First-principles data

Mo(110), with half a layer of O in threefold hollows (2×1), N atom (bonded to 2 C and Hf, and to Mo of the surface; one of 2 alike) of intact adsorbed HfCp(NMe2)3, coverage 0.89 per nm² by r2SCAN ΔSCF on r2SCAN+rVV10 geometries (remark: not checked against measurements; at best metastable, as a reacted form is lower) => N 1s core-electron binding energy shift (ΔCEBE) from N attached to 2 C and one Hf in gaseous CpHf[N(CH3)2]3, with the surface's pre-adsorption work function φ added 0.23 eV, initial-state part of the N 1s shift (relative to N bonded to 2 C and Hf in gaseous HfCp(NMe2)3, after adding the adsorbate-free surface's work function) 2.33 eV, final-state (screening) part of the N 1s shift (relative to N bonded to 2 C and Hf in gaseous HfCp(NMe2)3, after adding the adsorbate-free surface's work function) -2.10 eV
In-doped wurtzite AlN with In on 33.3% of cation sites, (0001) film with ε_xx = ε_yy = +3% in the film plane, one Al₃₂In₁₆N₄₈ SQS supercell, all dipoles reversed together via the layered hexagonal structure by r2SCAN+rVV10 (remark: this method missed its lab check; real films switch at far lower fields) => homogeneous-switching coercive field from the path's steepest slope, forward 28.1 MV/cm, backward intrinsic coercive field (maximum-slope estimate from the switching path) 28.8 MV/cm
amorphous Ga2O3, O atom (bonded to 3 Ga; 2.65 Å from the defect) (the higher in shift of 2 such) at interstitial H (charge -1; as H on metal; nearest metals Ga at 1.6 Å, Ga at 2.8 Å, Ga at 2.9 Å, Ga at 3.0 Å and Ga at 3.2 Å) by DFT (r2SCAN) (remark: not checked against measurements; a learned potential made the glass; usually not the lowest form at this charge; without the cell's charged background, about 0.2 eV higher per unit of positive charge; with the core hole its sign may differ) => O 1s binding energy shift in the initial-state approximation, relative to the O mean in the pristine film 0.81 eV, O 1s BE shift (initial state only, same atom, defective minus pristine) -0.05 eV
the gas-phase dissociative electron attachment e⁻ + SeMeCl → SeCl⁻ + CH3 by r2SCAN-D4//ωB97X-D3(BJ) (remark: not checked against measurements) => 0 K thermochemical limit for the reaction 0.08 eV